{"formula": "beryllium chloride", "sg": "P-3m1, #164", "case": "freestanding sheet, 1L", "xc": "rev-vdW-DF2", "cleavage energy [J/m^2]": 0.26}
{"formula": "MoSeTe", "sg": "P21/m", "case": "sheet, 1 layer", "xc": "PBE+D3(BJ)", "cleavage energy [J/m^2]": 0.54}
{"formula": "bismuth telluroiodide", "sg": "P6_3mc, #186", "case": "freestanding sheet, 1L", "xc": "r2SCAN+D3(BJ)", "cleavage energy [J/m^2]": 0.24}
{"formula": "YBiTe3", "sg": "R3m", "case": "sheet, 2 layers", "xc": "SevenNet-0+D3(BJ) (machine-learned potential)", "cleavage energy [J/m^2]": 0.40}
{"formula": "Ga4TeSe3", "sg": "Cm, #8", "case": "freestanding sheet, 2-layer", "xc": "r2SCAN+D3(BJ)", "cleavage energy [J/m^2]": 0.25}
{"formula": "rhombohedral germanium selenide", "sg": "R3m, #160", "case": "freestanding sheet, 2-layer", "xc": "LDA", "cleavage energy [J/m^2]": 0.86}
{"formula": "tungsten disulfide", "sg": "P6_3/mmc, #194", "case": "freestanding sheet, 3-layer", "xc": "PET-OMAD-S+D3(BJ) (machine-learned potential)", "cleavage energy [J/m^2]": 0.96}
{"formula": "BN", "sg": "Fmm2", "case": "sheet, 1 layer", "xc": "LDA", "cleavage energy [J/m^2]": 0.31}
{"formula": "HfSnS3Se", "sg": "Cm, #8", "case": "freestanding sheet, 2-layer", "xc": "PBE+D3(BJ)", "cleavage energy [J/m^2]": 0.36}
{"formula": "Hf2Se3S3", "sg": "Pm, #6", "case": "freestanding sheet, 2-layer", "xc": "PET-MAD-S 1.6+D3(BJ) (machine-learned potential)", "cleavage energy [J/m^2]": 0.34}
{"formula": "Hf3ZrSe8", "sg": "C2/m, #12", "case": "freestanding sheet, 2-layer", "xc": "PET-OMat-S+D3(BJ) (machine-learned potential)", "cleavage energy [J/m^2]": 0.45}
{"formula": "HfSSe", "sg": "P3m1, #156", "case": "freestanding sheet, 2-layer", "xc": "PBE+D3(BJ)", "cleavage energy [J/m^2]": 0.43}